crystal & system & functional & remark & result \\
\hline
Pca2_1 Hf0.5Zr0.5O2 (001) slab in vacuum (6 cation layers) & polarization along c, Hf and Zr on alternating planes, (1×2) surface cell of 53 Å² with 1 OH⁻ bound to the positive side and 1 H⁺ to the negative side & r²SCAN+rVV10 & the same calculation in HSE06 missed its lab check; sensitive to the arrangement of H; the k-mesh can miss a band edge & ionisation energy I from bulk Ev at the surface with positive bound charge 8.07 eV; ionization energy from the bulk VBM at the negative polar surface 7.03 eV \\
a free-standing (011) film of 8 cation layers cut from monoclinic (P21/c) HfO2 & in-plane lattice relaxed, with areas as cut, bare & one-shot HSE06 on r²SCAN+rVV10 orbitals and geometries & not checked against measurements; the k-mesh can miss a band edge & IP (average of both sides) 7.16 eV; Eea averaged over the two sides 1.62 eV; calculated Eg (counting any surface states) 5.53 eV \\
a free-standing (111) film of 5 cation layers cut from polar orthorhombic (Pca21) ZrO2 & polar axis c, with 4 HF taken up on each face per 46 Å² cell & r²SCAN+rVV10 & not checked against measurements; some molecules are loosely bound and turn easily; sensitive to the arrangement of H; the k-mesh can miss a band edge & ionization potential (IP) on the positive-polarization side 6.09 eV; ionization potential (IP) of the negative polar face 8.36 eV; Eea (positively polarised face) 2.53 eV; electron affinity χ of the negatively poled surface 4.80 eV; calculated Eg (counting any surface states) 3.56 eV \\